DFT results

With r2SCAN, we obtain for an O atom (bonded to 2 In and 1 Zn at 1.89 to 2.09 Å) in amorphous InGaZnO4 with a low mass density of 5.24 g cm⁻³ (pristine, quenched model 3) (remark: such values missed their lab check; a learned potential made the glass; the sign means little, as η is near 1) a ¹⁷O QCC (C_Q) of -3.18 MHz and an electric-field-gradient (EFG) asymmetry η of 0.93.